| compound | system | functional | remark | nuclear quadrupole coupling constant C_Q of ¹⁷O [MHz] | η_Q |
|---|---|---|---|---|---|
| amorphous InGaZnO4 of low density (5.24 g/cm³) | O atom (bonded to 1 In and 3 Zn; 3.10 Å from the defect) at an O vacancy holding two H (charge 0; as two H on metals; the missing O was bonded to 2 In and 2 Zn; nearest metals Zn at 2.1 Å, In at 2.2 Å, Zn at 2.6 Å, In at 3.2 Å and Ga at 3.4 Å) | r2SCAN | such values missed their lab check; a learned potential made the glass; includes a lasting rearrangement of the glass | 2.03 | 0.83 |